Computed values

compound  symmetry  method  result
thallium cadmium manganese bromide (TlCd2MnBr8)  P-1, #2  HSE06  calculated band gap 0.81 eV
thallium cyanamide  P-1, #2  r2SCAN+rVV10 shifted to the HSE06 gap  refractive index at 589 nm (nearly perpendicular to the ac plane) 2.65; refractive index at 589 nm (at 23° from c) 2.74; refractive index at 589 nm (at 15° from a) 3.39
magnesium cobalt chromium oxide (Mg30CoCrO32)  P4/mmm, #123  r2SCAN+U shifted to the HSE06 gap  calculated onset above band gap 0.77 eV; onset of direct absorption at 10 per μm 6.43 eV; direct absorption at 589 nm 0.00 per μm; efficiency of an ideal solar cell 0.5 μm thick by direct absorption 3.0 %
intermetallic V2PdPt  P4/mmm, #123  r2SCAN  bulk modulus 189 GPa